* bare cubic TaN(100), distorted, intact adsorbed MgCp2, coverage 0.65 per nm²: r2SCAN on r2SCAN+rVV10 geometries (remark: the thin slab distorts; the surface is metastable, as it has a lower form; partly dissociated, with a bond stretched by over 18%) work function with the adsorbate 3.07 eV